Task: estimate the DFT (LDA) result for BaIrRhB₂ (I4̄m2, #119) (remark: doubtful: it includes the strain energy of another functional's geometry).
Answer: energy of formation -0.47 eV/atom

Q: What does MACE-MPA-0 (machine-learned potential) give for Rb₂Li₂Zn₂Te₃S (C2, #5)?
A: The energy of formation is -0.93 eV/atom.

Task: estimate the DFT (r2SCAN) result for RhNi₂Al₃ (P4/mmm, #123).
Answer: energy of formation -0.83 eV/atom

Task: estimate the OFR2 result for Ni₂Pt₂AlSi₇ (Fmm2, #42) (remark: doubtful: it includes the strain energy of another functional's geometry).
Answer: energy of formation -0.45 eV/atom

Q: What does DFT (r2SCAN) give for Mo2CuAl3 (P63/mmc)?
A: The energy of formation is -0.24 eV/atom.

Task: estimate the DFT (PBEsol) result for MoRh2Al (P4/mmm).
Answer: energy of formation -0.63 eV/atom

Q: What does DFT (r2SCAN) give for Ba2SrMnSO5 (I4mm) (remark: doubtful: it includes the strain energy of another functional's geometry)?
A: The energy of formation is -2.24 eV/atom.

Task: estimate the SevenNet-l3i5 (machine-learned potential) result for Cd₂HgTe₃ (Pmn2₁, #31).
Answer: energy of formation -0.37 eV/atom

Q: What does DFT (PBEsol) give for Mn8Si (I4/mmm)?
A: The energy of formation is -0.14 eV/atom.

Task: estimate the r2SCAN+rVV10 result for a nanosheet of AsSe₂ (C2/m, #12) (1 layer).
Answer: energy of formation 0.02 eV/atom

Q: What does r2SCAN+D3(BJ)-ATM give for Rh₂AgGa₂ (P4/mbm, #127)?
A: The energy of formation is -0.49 eV/atom.

Q: What does DFT (LDA) give for Mg₃CdTe₄ (Pm3̄m, #221)?
A: The energy of formation is -0.66 eV/atom.